## Ti$_{3}$AsN$_{2}$ in P6$_{3}$/mmc
r2SCAN results
Bader volume averaged over Ti sites: 8.6 Å^3
Bader volume averaged over As sites: 20.5 Å^3
Bader volume averaged over N sites: 11.8 Å^3

## Na2Si2O5 in Pbcn
r2SCAN shifted to the HSE06 gap results
RI (long-wavelength limit): 1.49
clamped-ion dielectric permittivity ε(∞): 2.22
RI at 589 nm: 1.50
zero-frequency electronic birefringence Δn(0): 0.008
birefringence (λ = 589 nm): 0.008
ν$_{d}$: 73
experimental value: refractive index 1.5 (orthorhombic, at 589 nm, lower of two listed indices)

## GaTeSe$_{2}$ in P1
r2SCAN+rVV10 results
electron effective mass: 0.48 m_0

## SrPt$_{4}$Si$_{12}$ in Im$\bar{3}$
r2SCAN results
bare Drude plasma energy: 3.99 eV
lowest plasmon energy ħω_pl: 17.46 eV
Q$_{LSP}$ (−ε′/ε″) at 633 nm: 0.32
solar absorptance of an opaque sample: 37 %
daylight transmittance of a 10 nm film: 36 %
⟨ε$_{2}$^inter⟩ (800–2500 nm): 51